First-principles data

At the HSE06 ΔSCF on r2SCAN geometries level, a random atom in amorphous mixed oxide of indium, gallium and zinc in the atomic proportions 1:3:6 (defectless) (remark: not checked against measurements; a learned potential made the glass) shows a core-level Ga 2p binding-energy shift (relative to its element's mean in the defect-free film, mean over 16 sites) of 0.00 eV, a core-level Ga 2p binding-energy shift (relative to its element's mean in the defect-free film, lowest of 16 sites) of -0.37 eV, a core-level Ga 2p binding-energy shift (relative to its element's mean in the defect-free film, highest of 16 sites) of 0.41 eV, a scatter (1σ) of the core-level Ga 2p binding-energy shift (over 16 sites) of 0.23 eV, a core-level Ga 2p binding-energy shift (relative to its element's mean in the defect-free film, mean over the 13 sites where it's bonded to 4 O) of 0.03 eV and a core-level Ga 2p binding-energy shift (relative to its element's mean in the defect-free film, mean over the 3 sites where it's bonded to 5 O) of -0.16 eV. At the HSE06 ΔSCF on r2SCAN geometries level, a Ga atom (with a share of the trapped electrons; neighbours O at 1.92, 1.92, 1.93 and 2.33 Å; nearest metal Ga at 2.41 Å; 1.76 Å from the defect) at an O vacancy (charge 0; the missing O was bonded to 3 Ga and 1 Zn; nearest metals Ga at 1.4 Å, Ga at 1.8 Å, Zn at 2.6 Å, Ga at 2.8 Å and Ga at 3.5 Å) in amorphous gallium-zinc oxide (5:1 Ga:Zn) (remark: not checked against measurements; a learned potential made the glass; includes a lasting rearrangement of the glass) shows a core-level Ga 2p binding-energy shift (relative to its element's mean in the defect-free film) of -0.72 eV. According to HSE06 ΔSCF on r2SCAN geometries, a Ga atom (neighbours O at 1.83, 1.87, 1.89 and 2.24 Å; H at 1.72 Å; nearest metal Ga at 2.85 Å; 1.72 Å from the defect) at an O vacancy holding one H (charge -1; as H on metal; the missing O was bonded to 1 In and 3 Ga; nearest metals Ga at 1.7 Å, Ga at 1.9 Å, Ga at 2.2 Å, In at 2.5 Å and Ga at 3.4 Å) in amorphous In-Ga oxide (In:Ga = 1:2) (remark: not checked against measurements; a learned potential made the glass; it may ionize in a larger cell; metals trap two of the electrons, and in HSE06 such forms are almost never as stable as charge +1; without the cell's charged background, about 0.2 eV higher per unit of positive charge) has a core-level Ga 2p binding-energy shift (relative to its element's mean in the defect-free film) of -0.11 eV. According to r2SCAN ΔSCF on HSE06 geometries, a Ga atom (bonded to 3 N at 1.93 to 1.94 Å; 2.0 Å from the defect's centre; 1.0 Å into the GaN from the interface at the Ga face (0001) of GaN) at an N vacancy (charge +1; 1.6 Å into the GaN from the interface at the Ga face (0001) of GaN) in a stack of pseudomorphic Al0.25Ga0.75N on GaN(0001) (remark: atoms' shifts narrowly missed their lab check; one small model of the interface; the alloy is an ordered stand-in) has a core-level Ga 2p binding-energy shift (relative to the same atom without the defect) of 0.53 eV. At the HSE06 ΔSCF on r2SCAN geometries level, a Ga atom (neighbours O at 1.84, 1.85 and 1.89 Å; H at 1.55 Å; nearest metal Ga at 3.00 Å; 1.55 Å from the defect) at an O vacancy holding two H (charge 0; as two H on metals; the missing O was bonded to 1 In and 2 Ga; nearest metals In at 1.9 Å, Ga at 2.0 Å, Ga at 2.5 Å, Ga at 3.2 Å and Ga at 3.6 Å) in amorphous mixed oxide of indium, gallium and zinc in the atomic proportions 2:3:1 (remark: not checked against measurements; a learned potential made the glass; includes a lasting rearrangement of the glass) shows a core-level Ga 2p binding-energy shift (relative to its element's mean in the defect-free film) of 0.04 eV.